Computed values

With r2SCAN+rVV10, we obtain for Pd2SeS (#15) a net moment of 0.00 μB/atom.
Calculations on Sn4Fe3V3 (#156) with r²SCAN yield a net moment of 0.80 μB/atom.
Calculations on Al8Fe3Mn (#136) with r²SCAN yield a net moment of 0.00 μB/atom.
Calculations on GaInEr2Cs4Br12 (#2) with r2SCAN+rVV10 (remark: 4f moments left out) yield a net moment of 0.00 μB/atom.
With r²SCAN, we obtain for Cu2Zn2O3 (Pca21) a net moment of 0.00 μB/atom.
Calculations on W2S5 (P1) with r2SCAN+rVV10 yield a net moment of 0.00 μB/atom.
Calculations on In23C40F37 (#2) with r2SCAN+rVV10 yield a net moment of 0.00 μB/atom.
Calculations on Co9MnLu6Si2 (#164) with r²SCAN yield a net moment of 0.53 μB/atom.
With r2SCAN+rVV10, we obtain for Hf4S5 (#139) a net moment of 0.00 μB/atom.
Calculations on Si2O6C (#31) with r2SCAN+rVV10 yield a net moment of 0.00 μB/atom.
Calculations on MnCu2GeO4 (#82) with r2SCAN+U (remark: the magnetic order is undecided) yield a net moment of 0.62 μB/atom.
Calculations on Sn2InCo (#71) with r²SCAN yield a net moment of 0.00 μB/atom.